Calculated properties

formula & symmetry & case & functional & result & expt. \\
\hline
Cs$_2$BaOsO$_6$ & Fm$\bar{3}$m & - & GLLB-SC & computed band gap in GLLB-SC 2.65 eV & - \\
YFe$_4$Rh$_2$ & P4$_2$/mnm & - & r2SCAN meta-GGA & density 7.89 g/cm³; cohesive energy 5.02 eV/atom; states at Fermi level 0.515 per eV per atom & - \\
double perovskite Ca$_2$NiWO$_6$ & - & - & r2SCAN meta-GGA & formation energy -2.6 eV per atom & - \\
Mg2AsN3 & Cc & - & PET-MAD, harmonic (on a structure that the potential relaxed and DFT didn't) & lowest optical phonon at Γ (negative if imaginary) by a learned potential 164 cm⁻¹; highest phonon at Γ without the LO shift by a learned potential 832 cm⁻¹; lowest phonon among the waves that double the cell (negative if imaginary) by a learned potential 104 cm⁻¹; most imaginary phonon (negative, or 0 if there is none) by a learned potential 0 cm⁻¹; top of the phonon spectrum by a learned potential 881 cm⁻¹; mean phonon frequency by a learned potential 439 cm⁻¹ & - \\
L12 NiPt$_3$ & - & double counting: fixed, kelvin: 600 & PBEsol+DMFT at 600 K with a fixed double counting, paramagnetic & paramagnet's gap by DMFT 0.0 eV; mass enhancement by DMFT 1.7; electronic heat capacity coefficient γ by DMFT, per formula unit 28.3 mJ/(mol K²); paramagnet's largest lasting local moment along one axis by DMFT 0.5 μB; largest instantaneous local moment along one axis by DMFT 1.08 μB & - \\
NaOH (sodium hydroxide) & P2$_1$/c & - & r2SCAN+rVV10 & bulk modulus 41 GPa & - \\
BiMnO$_3$ (bismuth manganite) & P4mm & - & r2SCAN+rVV10 & volume 12 Å³ per atom & - \\
TlBa2NbO6 & Fm-3m & - & r2SCANh & computed band gap 3.6 eV & - \\
MnI$_2$ (manganese iodide) & Pnnm & - & r2SCAN+U+rVV10 & largest atomic moment 4.60 μB; magnetisation 0.00 T; lead of parallel spins over the best other order -24.2 meV per magnetic atom & MnI2 (CdI2 type, P-3m1): ordered moment = 4.6 μB (for Mn, helimagnetic phase) \\
Ca$_2$FeC & Immm & - & r2SCAN+rVV10 & volume 24 Å³ per atom & - \\
EuNiIr & Imma & - & r2SCAN meta-GGA & formation energy -0.4 eV per atom & - \\
BiCl$_3$ (bismuth trichloride) & Pnma & - & HSE06 hybrid DFT & computed band gap 4.4 eV & - \\